Simulation summary

We ran TASK on V_O–S complex near the a-HfO₂/a-In₂O₃ interface (1.0 Å into the amorphous HfO2 from interface 1) (remark: one site in one model; shallow levels aren't counted; includes a wider rearrangement of the stack; a more oxidized form may be more stable; a charge that is stable in HSE06 wasn't tried in r2SCAN; its depth differs with its charge) and found that its most stable defect charge state with the Fermi energy at the amorphous In₂O₃ valence-band edge is 6 e.